* amorphous In-Ga-Zn-O (In:Ga:Zn = 1:2:1), O atom (bonded to 2 In and 1 Ga at 1.81 to 2.11 Å), defect-free quenched configuration #4: HSE06 on r2SCAN geometries (remark: such values missed their lab check; a learned potential made the glass) C_Q(¹⁷O) 4.74 MHz
* amorphous In-Ga-Zn-O (In:Ga:Zn = 3:1:2), O atom (bonded to 1 In and 2 Ga; 2.79 Å from the defect) at an O vacancy holding one H (charge +1; as H on metal; the missing O was bonded to 2 In, 1 Ga and 1 Zn; nearest metals In at 2.0 Å, In at 2.2 Å, Ga at 2.3 Å, Zn at 2.9 Å and Ga at 3.3 Å): LAK on r2SCAN geometries (remark: such values missed their lab check; a learned potential made the glass) C_Q(¹⁷O) 5.03 MHz
* melt-quenched amorphous InGaZnO4 (quench rate 270 K/ps), O atom (bonded to 2 Ga and 1 Zn at 1.85 to 1.94 Å), defect-free quenched configuration #6: r2SCAN with semicore states (remark: such values missed their lab check; a learned potential made the glass) C_Q(¹⁷O) 5.09 MHz
* amorphous In-Ga-Zn-O (In:Ga:Zn = 1:3:2), O atom (bonded to 2 In and 2 Zn at 1.95 to 2.19 Å), defect-free quenched configuration #3: LAK on r2SCAN geometries (remark: such values missed their lab check; a learned potential made the glass; the sign means little, as η is near 1) C_Q(¹⁷O) 1.75 MHz
* amorphous indium zinc oxide with an atomic In:Zn ratio of 1:3, O atom (bonded to 3 Zn; to 4 Zn without the defect; 1.49 Å from the defect) at interstitial H (charge -1; as a hydroxyl; nearest metals Zn at 2.3 Å, Zn at 2.3 Å, Zn at 2.4 Å, Zn at 2.5 Å and Zn at 2.7 Å): r²SCAN (remark: such values missed their lab check; a learned potential made the glass; it may ionize in a larger cell; metals trap two of the electrons, and in HSE06 such forms are almost never as stable as charge +1; includes a lasting rearrangement of the glass) C_Q(¹⁷O) 3.23 MHz, electric field gradient asymmetry parameter 0.32
* amorphous indium zinc oxide with an atomic In:Zn ratio of 1:2, O atom (bonded to 1 In and 4 Zn; to 1 In and 3 Zn without the defect; 3.25 Å from the defect) at interstitial H (charge -1; as a hydroxyl; nearest metals Zn at 2.3 Å, Zn at 2.6 Å, Zn at 2.6 Å, Zn at 2.6 Å and Zn at 2.7 Å): LAK on r2SCAN geometries (remark: such values missed their lab check; a learned potential made the glass; it may ionize in a larger cell; metals trap two of the electrons, and in HSE06 such forms are almost never as stable as charge +1; the sign means little, as η is near 1) C_Q(¹⁷O) -2.07 MHz
* amorphous In-Ga oxide (In:Ga = 3:1), O atom (bonded to 3 In; to 4 In without the defect; 3.50 Å from the defect) at interstitial H (charge +1; as a hydroxyl; nearest metals In at 2.7 Å, In at 2.8 Å, In at 2.8 Å, In at 3.0 Å and In at 3.0 Å): r²SCAN (remark: such values missed their lab check; a learned potential made the glass; includes a lasting rearrangement of the glass) C_Q(¹⁷O) -3.80 MHz, electric field gradient asymmetry parameter 0.66
* amorphous In-Ga-Zn-O (In:Ga:Zn = 2:1:1), O atom (bonded to 3 In and 1 Zn at 1.99 to 2.34 Å), defect-free quenched configuration #7: HSE06 on r2SCAN geometries (remark: such values missed their lab check; a learned potential made the glass) C_Q(¹⁷O) 3.60 MHz
* amorphous In-Ga-Zn-O (In:Ga:Zn = 3:2:1), O atom (bonded to 1 In, 2 Ga and 1 Zn at 1.90 to 2.29 Å), defect-free quenched configuration #1: LAK on r2SCAN geometries (remark: such values missed their lab check; a learned potential made the glass) C_Q(¹⁷O) 2.84 MHz
* amorphous In-Ga-Zn-O (In:Ga:Zn = 2:3:1), O atom (bonded to 2 In and 1 Zn; 4.00 Å from the defect) at interstitial H (charge +1; as a hydroxyl; nearest metals Ga at 2.4 Å, Zn at 2.8 Å, In at 2.8 Å, In at 3.4 Å and In at 3.5 Å): HSE06 on r2SCAN geometries (remark: such values missed their lab check; a learned potential made the glass) C_Q(¹⁷O) 4.40 MHz
* amorphous In-Ga-Zn-O (In:Ga:Zn = 1:1:4), O atom (bonded to 1 In and 3 Zn at 1.97 to 2.42 Å), defect-free quenched configuration #1: r2SCAN with semicore states (remark: such values missed their lab check; a learned potential made the glass) C_Q(¹⁷O) -2.66 MHz
* amorphous indium gallium oxide with an atomic In:Ga ratio of 1:5, O atom (bonded to 1 In and 3 Ga; to 1 In and 2 Ga without the defect; 3.07 Å from the defect) at an O vacancy holding two H (charge +2; as one H on metal and a hydroxyl; the missing O was bonded to 3 Ga; nearest metals Ga at 2.0 Å, Ga at 2.2 Å, Ga at 2.6 Å, Ga at 3.2 Å and Ga at 3.4 Å): r²SCAN (remark: such values missed their lab check; a learned potential made the glass) C_Q(¹⁷O) 3.26 MHz, electric field gradient asymmetry parameter 0.16
* a-In2O3, O atom (bonded to 4 In; 3.02 Å from the defect) at an O vacancy holding one H (charge +1; as H on metal; the missing O was bonded to 3 In; nearest metals In at 1.9 Å, In at 2.0 Å, In at 2.9 Å, In at 3.6 Å and In at 3.7 Å): HSE06 on r2SCAN geometries (remark: such values missed their lab check; a learned potential made the glass) C_Q(¹⁷O) 3.03 MHz
* amorphous gallium zinc oxide with an atomic Ga:Zn ratio of 1:1, O atom (bonded to 1 Ga and 2 Zn; 3.70 Å from the defect) at interstitial H (charge -1; as H on metal; nearest metals Zn at 1.7 Å, Zn at 1.8 Å, Ga at 2.5 Å, Zn at 3.1 Å and Ga at 3.3 Å): HSE06 on r2SCAN geometries (remark: such values missed their lab check; a learned potential made the glass; usually not the lowest form at this charge) C_Q(¹⁷O) 3.88 MHz
* amorphous indium gallium oxide with an atomic In:Ga ratio of 1:1, O atom (bonded to 1 In and 2 Ga; to 1 In and 3 Ga without the defect; 2.71 Å from the defect) at an O vacancy holding one H (charge +1; as H on metal; the missing O was bonded to 1 In and 2 Ga; nearest metals Ga at 1.7 Å, In at 2.2 Å, Ga at 2.8 Å, In at 3.4 Å and Ga at 3.6 Å): r²SCAN (remark: such values missed their lab check; a learned potential made the glass; includes a lasting rearrangement of the glass) C_Q(¹⁷O) 5.36 MHz, electric field gradient asymmetry parameter 0.24
* amorphous In-Ga-Zn-O (In:Ga:Zn = 1:1:2), O atom (bonded to 2 Ga and 1 Zn; 2.77 Å from the defect) at interstitial H (charge -1; as a hydroxyl; nearest metals Zn at 2.4 Å, Ga at 2.6 Å, Ga at 2.7 Å, Zn at 3.0 Å and Ga at 3.0 Å): r²SCAN (remark: such values missed their lab check; a learned potential made the glass; metals trap two of the electrons, and in HSE06 such forms are almost never as stable as charge +1) C_Q(¹⁷O) 5.40 MHz, electric field gradient asymmetry parameter 0.75
* amorphous In-Ga-Zn oxide (In:Ga:Zn = 4:1:1), O atom (bonded to 2 In and 2 Ga; 3.64 Å from the defect) at an O vacancy (charge +2; the missing O was bonded to 3 In and 1 Zn; nearest metals In at 2.4 Å, In at 2.4 Å, In at 2.5 Å, Zn at 2.5 Å and Zn at 3.2 Å): r²SCAN (remark: such values missed their lab check; a learned potential made the glass) C_Q(¹⁷O) 3.67 MHz, electric field gradient asymmetry parameter 0.19
* amorphous In-Ga-Zn-O (In:Ga:Zn = 2:2:1), O atom (bonded to 2 In and 1 Ga at 1.84 to 2.16 Å), defect-free quenched configuration #4: r²SCAN (remark: such values missed their lab check; a learned potential made the glass) C_Q(¹⁷O) 4.63 MHz, electric field gradient asymmetry parameter 0.70
* amorphous In-Ga-Zn-O (In:Ga:Zn = 2:1:2), O atom (bonded to 1 Ga and 3 Zn; 3.09 Å from the defect) at an O vacancy holding one H (charge -1; as H on metal; the missing O was bonded to 2 In and 2 Zn; nearest metals Zn at 2.0 Å, In at 2.1 Å, In at 2.3 Å, Zn at 2.4 Å and Ga at 2.7 Å): LAK on r2SCAN geometries (remark: such values missed their lab check; a learned potential made the glass; it may ionize in a larger cell; metals trap two of the electrons, and in HSE06 such forms are almost never as stable as charge +1) C_Q(¹⁷O) -1.62 MHz
* amorphous In-Ga-Zn-O (In:Ga:Zn = 4:2:3), O atom (bonded to 2 In and 2 Ga; 2.81 Å from the defect) at an O vacancy (charge +2; the missing O was bonded to 2 In and 2 Ga; nearest metals Ga at 2.3 Å, In at 2.3 Å, Ga at 2.6 Å, In at 2.6 Å and In at 3.4 Å): r²SCAN (remark: such values missed their lab check; a learned potential made the glass) C_Q(¹⁷O) 2.91 MHz, electric field gradient asymmetry parameter 0.83
* amorphous In-Ga oxide (In:Ga = 2:1), O atom (neighbours Ga at 1.80 Å (which has 4 O), Ga at 1.81 Å (4 O); 1.99 Å from the defect) at an O vacancy (charge 0; the missing O was bonded to 2 In and 1 Ga; nearest metals In at 1.7 Å, In at 1.7 Å, Ga at 2.6 Å, Ga at 3.1 Å and Ga at 3.3 Å): r²SCAN (remark: such values missed their lab check; a learned potential made the glass; it may ionize in a larger cell; the sign means little, as η is near 1) C_Q(¹⁷O) -4.26 MHz, electric field gradient asymmetry parameter 0.88
* amorphous In-Ga-Zn-O (In:Ga:Zn = 1:3:6), O atom (bonded to 2 Ga and 2 Zn; 2.79 Å from the defect) at interstitial H (charge +1; as a hydroxyl; nearest metals Ga at 2.3 Å, Zn at 2.5 Å, In at 2.6 Å, In at 2.9 Å and Ga at 2.9 Å): LAK on r2SCAN geometries (remark: such values missed their lab check; a learned potential made the glass) C_Q(¹⁷O) 2.78 MHz
* amorphous Ga-Zn oxide (Ga:Zn = 1:2), O atom (bonded to 1 Ga and 3 Zn; 3.86 Å from the defect) at interstitial H (charge +1; as a hydroxyl; nearest metals Zn at 2.3 Å, Ga at 2.4 Å, Ga at 2.8 Å, Zn at 3.0 Å and Zn at 3.1 Å): LAK on r2SCAN geometries (remark: such values missed their lab check; a learned potential made the glass; includes a lasting rearrangement of the glass) C_Q(¹⁷O) -1.66 MHz
* amorphous In-Ga-Zn oxide (In:Ga:Zn = 5:1:3), O atom (bonded to 3 In; 3.41 Å from the defect) at an O vacancy (charge 0; the missing O was bonded to 4 In; nearest metals In at 1.8 Å, In at 2.2 Å, In at 2.3 Å, In at 2.5 Å and In at 3.7 Å): LAK on r2SCAN geometries (remark: such values missed their lab check; a learned potential made the glass) C_Q(¹⁷O) 5.65 MHz